compound; space group; functional; result; observed
MgCd₂S₃; Imm2, #44; r²SCAN; "high-frequency dielectric constant 4.79; ionic dielectric constant ε_ion 3.17; refractive index (RI) 2.19; optical anisotropy Δn 0.010; below-gap reflectance 0.139; optical polarizability 19.5 Å³ per formula unit"; -
ScAlV2O6; P1; HSE; "high-frequency dielectric constant 4.50; refractive index (RI) 2.12; optical anisotropy Δn 0.068; below-gap reflectance 0.129; optical polarizability 13.0 Å³ per formula unit"; -
Ag₂Al₂Te₃Se; C2, #5; HSE; "high-frequency dielectric constant 6.89; refractive index (RI) 2.62; optical anisotropy Δn 0.038; below-gap reflectance 0.201; optical polarizability 36.3 Å³ per formula unit"; -
Na₂Cu₂TeO₆; C2/m, #12; r2SCAN and HSE06; "high-frequency dielectric constant 3.31; ionic dielectric constant ε_ion 5.20; refractive index (RI) 1.82; optical anisotropy Δn 0.394; below-gap reflectance 0.084; optical polarizability 14.0 Å³ per formula unit"; -
CoGaTeO₆; P4₂nm, #102; r2SCAN+U; "high-frequency dielectric constant 5.17; ionic dielectric constant ε_ion 5.83; refractive index (RI) 2.27; optical anisotropy Δn 0.176; below-gap reflectance 0.151; optical polarizability 12.5 Å³ per formula unit"; -
DyMn₂O₅; Pbam, #55; HSE; "high-frequency dielectric constant 5.29; refractive index (RI) 2.30; optical anisotropy Δn 0.305; below-gap reflectance 0.155; optical polarizability 12.3 Å³ per formula unit"; -
NaErP₂S₆; P1̄, #2; r²SCAN; "high-frequency dielectric constant 4.94; ionic dielectric constant ε_ion 4.90; refractive index (RI) 2.22; optical anisotropy Δn 0.212; below-gap reflectance 0.144; optical polarizability 30.3 Å³ per formula unit"; -
ZnS; P3m1; r²SCAN; "high-frequency dielectric constant 5.42; ionic dielectric constant ε_ion 3.08; refractive index (RI) 2.33; optical anisotropy Δn 0.004; below-gap reflectance 0.159; optical polarizability 5.57 Å³ per formula unit"; "ZnS (cubic, F-43m): refractive index = 2.36 (polycrystal, at 600 nm, CVD, hot isostatically pressed, multispectral grade); ZnS (phase not stated): electronic permittivity = 5; ZnS (wurtzite, P63mc): size of the birefringence = 0.004 (single crystal, at 1400 nm)"
BaCuCrSe3; P21/m; HSE; "high-frequency dielectric constant 8.06; refractive index (RI) 2.84; optical anisotropy Δn 0.419; below-gap reflectance 0.229; optical polarizability 23.5 Å³ per formula unit"; -
Li₃BP₂O₈; P1̄, #2; r²SCAN; "high-frequency dielectric constant 2.48; ionic dielectric constant ε_ion 4.06; refractive index (RI) 1.57; optical anisotropy Δn 0.042; below-gap reflectance 0.050; optical polarizability 11.0 Å³ per formula unit"; -
LaCu₂InO₄; P3̄m1, #164; HSE; "high-frequency dielectric constant 4.31; refractive index (RI) 2.08; optical anisotropy Δn 0.154; below-gap reflectance 0.123; optical polarizability 16.1 Å³ per formula unit"; -
Ba₂FeO₃F; P4/nmm, #129; r2SCAN+U and HSE06; "high-frequency dielectric constant 3.84; ionic dielectric constant ε_ion 12.3; refractive index (RI) 1.96; optical anisotropy Δn 0.149; below-gap reflectance 0.105; optical polarizability 12.9 Å³ per formula unit"; -